Relaxed structures from a DFT study of Zn on Al's site in InAl7N8 (Cm)

They can include metastable forms and reference structures, such as a clean host or a free molecule. Learned potentials proposed many of the starting structures, and made any amorphous part.

A periodic cell (Al27In4N32Zn, charge +1, net moment 2 μB), relaxed in DD-RSH-CAM with forces of up to 0.18 eV/Å left:
64
Lattice="-5.0701 6.3149 5.4776 5.0701 6.3149 -5.4776 -5.1002 6.3149 -5.4806" pbc="T T T"
Al -0.025 11.051 -8.198
N -0.741 9.478 -7.445
Al -2.64 9.502 -7.325
Al -2.516 12.637 -7.29
N -0.602 12.626 -7.278
Al -2.615 15.806 -7.285
N 1.963 6.317 -5.459
In -0.045 9.529 -5.515
N 2.055 9.454 -5.451
N -3.225 9.62 -5.533
In -5.098 12.637 -5.469
N -2.992 12.662 -5.468
Al -0.036 12.643 -5.428
Al -5.116 15.799 -5.428
N -3.168 15.786 -5.436
Al 2.533 7.901 -4.497
Zn -2.635 8.061 -4.455
N -5.783 10.956 -4.462
Al -2.569 11.092 -4.526
Al -2.546 14.21 -4.516
N -5.754 14.33 -4.465
N -5.727 17.282 -4.465
N -0.557 7.706 -4.444
N -5.751 8.043 -4.447
N -0.684 11.16 -4.447
N -3.182 4.723 -2.694
Al -0.014 4.772 -2.716
N 1.899 4.781 -2.726
Al -5.115 7.926 -2.686
N 1.914 7.894 -2.691
Al -5.101 11.029 -2.73
N -3.185 11.039 -2.71
Al -0.017 11.073 -2.706
Al -5.093 14.238 -2.733
N -3.182 14.233 -2.709
N -3.229 7.921 -2.567
Al 0.02 7.885 -2.647
N -0.719 6.328 -1.953
N -5.808 9.494 -1.938
Al -7.557 12.63 -1.914
N -0.694 12.642 -1.949
Al -2.511 3.154 -1.817
N -0.6 3.171 -1.818
Al -2.612 6.328 -1.798
Al -2.503 9.482 -1.792
N -0.576 9.481 -1.802
N -5.653 12.64 -1.825
Al -2.594 12.635 -1.841
N -8.066 12.461 -0.097
In -0.038 0.05 0.017
Al -0.031 3.199 0.029
In -5.06 9.472 0.001
N -2.958 9.498 0.036
Al -5.027 12.57 -0.014
N -3.159 6.311 0.053
Al -2.551 4.738 0.962
N -5.738 7.795 1.02
Al -2.53 7.909 0.954
Al -7.595 10.989 0.999
Al -2.517 11.059 0.968
N -5.733 11.181 1.012
N -3.179 4.753 2.763
Al -5.084 7.891 2.757
N -3.168 7.888 2.764
